First-principles data

- Lu2ZrIn (P4/mmm), on the lattice of Sc2ZrIn: LDA (VWN) density of states within about 0.2 eV of the Fermi level 0.970 states/eV per atom
- Ti4Ru (I4/m): PET-MAD-S 1.6 (machine-learned potential) volume 16.3 Å³ per atom
- Ag2ZnPbSe4 (I-4): rMS-RPBEl formation energy -0.20 eV per atom
- Ga2Al4N3As3 (Cm): PET-MAD-S 1.6 (machine-learned potential) formation energy -0.58 eV per atom
- KMg4Sb3 (P4/mmm): HSE volume 30.7 Å³ per atom
- ordered Mg0.8Zn0.2O (I4/mmm): TASK electron effective mass 0.45 electron masses
- AlNb2W3 (P4/mmm): GGA-PBEsol bulk modulus 232 GPa
- CsKBaMnBr6 (P3m1): r²SCAN (remark: doubtful) hole mass (harmonic mean over directions) 2.330 m_e